Computed values

* CH3O adsorbed on Mo/N-terminated β-Mo2N(001): r2SCAN+rVV10//rev-vdW-DF2 (remark: the same calculation in rev-vdW-DF2 missed its lab check) formation energy (gas-phase references: CH4, H2O, H2) -0.09 eV
* F on O's site in amorphous In-Ga-Zn oxide (In:Ga:Zn = 2:1:1), at an O site originally bonded to Zn at 1.99 Å, Zn at 2.02 Å, In at 2.15 Å, In at 2.17 Å, Fermi level at the conduction band minimum, against ½F2 and ½O2: HSE06 (remark: a learned potential made the glass; not checked against measurements; one site in one model; includes a lasting rearrangement of the glass) formation energy of the defect in the -1 charge state -0.31 eV
* Hf(CH2)(CH3) adsorbed on Hf/N-terminated HfN(100): optB88-vdW//rev-vdW-DF2 (remark: the same calculation in rev-vdW-DF2 missed its lab check) formation energy (reference species: Hf(s), CH4(g), H2(g)) 0.92 eV
* F_O in amorphous In-Zn oxide (In:Zn = 2:1), O site originally coordinated by Zn (2.09 Å) and three In (2.15, 2.17, 2.21 Å), EF at the CBM, referenced to ½F2 and ½O2: DD-PBE0 (remark: a learned potential made the glass; not checked against measurements; one site in one model) formation energy of the defect in the +1 charge state -1.18 eV
* CHOH* on Cl-precovered Mo(110), 8.9 Cl nm⁻², periodic surface cell of 1.12 square nanometres: RPBE//rev-vdW-DF2 (remark: the same calculation in rev-vdW-DF2 missed its lab check on clean surfaces) formation energy (gas-phase references: CH4, H2O, H2) 3.34 eV
* atomic C adsorbed on Ni/Si-terminated NiSi(010) (axes b < a < c): RPBE//rev-vdW-DF2 (remark: the same calculation in rev-vdW-DF2 missed its lab check) formation energy referenced to gas-phase CH4 and H2 2.12 eV
* O atom adsorbed on the W(110) surface: rev-vdW-DF2 (remark: this method missed its lab check) formation energy referenced to gas-phase H2O and H2 -1.87 eV
* CH2CNHC adsorbed on the Co/Si termination of CoSi(100): RPBE//rev-vdW-DF2 (remark: the same calculation in rev-vdW-DF2 missed its lab check) formation energy (gas-phase references: CH4, NH3, H2) 5.63 eV
* CNC(CH2)NC/Rh(111): r2SCAN+rVV10//rev-vdW-DF2 (remark: the same calculation in rev-vdW-DF2 missed its lab check; the slab's lower magnetic state isn't used) formation energy (gas-phase references: CH4, NH3, H2) 6.67 eV
* a-InGaZnO (In:Ga:Zn = 1:3:2) with one O atom replaced by Cl, replacing O that had bonds to Ga (1.79 Å), Zn (1.94 and 2.10 Å) and In (2.41 Å), n-type limit (EF at CBM), ½Cl2 and ½O2 reservoirs: HSE06 (remark: a learned potential made the glass; not checked against measurements; one site in one model; the ion has left its site, so it's more like an interstitial near a neutral vacancy) formation energy of the defect in the -1 charge state 2.02 eV
* C on Si's site near the interface of nitrided SiO2 on 4H-SiC(11-20), 2.3 Å into the 4H-SiC from interface 2, at a site bonded to 3 C + 1 N, Fermi level at the VBM of 4H-SiC, against graphite and Si: HSE06 (remark: one site in one model; not checked against measurements) formation energy, charge state +1 4.92 eV, formation energy, charge state 0 4.58 eV, formation energy, charge state -1 7.87 eV, formation energy, charge state -2 11.20 eV
* amorphous InGaZnO4 containing one interstitial N2 molecule, cavity-adjacent position occupied in the 0 charge state by molecular N2, both N atoms uncoordinated by metal, εF at the CBM, chemical potential taken from N2 gas: r2SCAN (remark: a learned potential made the glass; not checked against measurements; without dispersion; one site in one model) formation energy of the defect in the 0 charge state 0.36 eV
* CH2CCH/Ru(0001): r2SCAN+rVV10//rev-vdW-DF2 (remark: the same calculation in rev-vdW-DF2 missed its lab check) formation energy referenced to gas-phase CH4 and H2 2.48 eV
* adsorbed TiF on the Si termination of C49-TiSi2(021) (indexed with a < c < b): RPBE//rev-vdW-DF2 (remark: the same calculation in rev-vdW-DF2 missed its lab check) formation energy (reference species: Ti(s), HF(g), H2(g)) -2.55 eV
* Ni(Me-amd) adsorbed on Si-terminated NiSi2(111), Me-amd: N,N'-dimethylacetamidinate: r2SCAN+rVV10//rev-vdW-DF2 (remark: the same calculation in rev-vdW-DF2 missed its lab check) ΔEf [Ni(s), CH4(g), NH3(g), H2(g) reference] 2.81 eV
* F on O's site in amorphous In-Ga-Zn oxide (In:Ga:Zn = 2:3:1), at an O site originally bonded to Ga at 1.87 Å, In at 2.12 Å, In at 2.14 Å, Fermi level at the conduction band minimum, against ½F2 and ½O2: r2SCAN (remark: a learned potential made the glass; not checked against measurements; one site in one model) formation energy of the defect in the +1 charge state -1.32 eV
* interstitial H near the interface of Hf0.5Zr0.5O2/SiO2 on Si(001), 1.6 Å into the amorphous SiO2 from interface 1, the upper (001) face of Si against SiO2, bonded to 1 Si at charge +1, bonded to 1 Si at charge -1, Fermi level at the VBM of Si, against H2 molecules: HISS (remark: one site in one model; not converged with the cell's size; its depth differs with its charge; not checked against measurements) formation energy, charge state -1 2.10 eV
* SiF3 adsorbed on Ru/Si-terminated CsCl-type RuSi(110): rev-vdW-DF2 (remark: this method missed its lab check) formation energy (gas-phase references: HF, SiH4, H2) -4.84 eV
* surface-bound SiHOCH3 on silicon-terminated TaSi2(10-12): rev-vdW-DF2 (remark: this method missed its lab check; the surface itself rearranges) formation energy with CH4(g), H2O(g), SiH4(g) and H2(g) as reference species -0.59 eV
* CH3NC(CH2)NCH3 on Si-terminated MnP-type RhSi(011), axes b < a < c: optB88-vdW//rev-vdW-DF2 (remark: the same calculation in rev-vdW-DF2 missed its lab check) formation energy (gas-phase references: CH4, NH3, H2) 3.43 eV
* cyclo[C(CH3)CH2CH2CHCH] adsorbed on Sc/Si-terminated ScSi(010) (axes c < a < b): RPBE//rev-vdW-DF2 (remark: the same calculation in rev-vdW-DF2 missed its lab check; the program warned about an electronic state) formation energy referenced to gas-phase CH4 and H2 6.28 eV
* Co(CH3CH(CH3)NCHCHNC(CH3)CH3) adsorbed on Al/Co-terminated CoAl(110): rev-vdW-DF2 (remark: this method missed its lab check) ΔEf [Co(s), CH4(g), NH3(g), H2(g) reference] 6.89 eV
* N on O's site in amorphous Ga-Zn oxide (Ga:Zn = 2:1), at an O site originally bonded to Ga at 1.84 Å, Ga at 1.88 Å, Zn at 1.96 Å, Fermi level at the conduction band minimum, against ½N2 and ½O2: HSE06 (remark: a learned potential made the glass; not checked against measurements, and a related check on crystals missed; a single hole may be bound too weakly; one site in one model) formation energy of the defect in the 0 charge state 4.83 eV
* SiH3 adsorbed on Si-terminated tetragonal MoSi2(112) precovered with 14.5 F per nm², 1.24 nm² cell: RPBE//rev-vdW-DF2 (remark: the same calculation in rev-vdW-DF2 missed its lab check on clean surfaces; the surface itself rearranges; the layer rearranges into a higher form than its reference, and a lower one may exist; an adsorbed state may be short-lived; the layer has a lower arrangement that the search missed; may include a further rebuilding of the surface) formation energy referenced to gas-phase SiH4 and H2 0.94 eV, coverage-induced change in adsorption energy from the clean surface (positive if weaker) 1.46 eV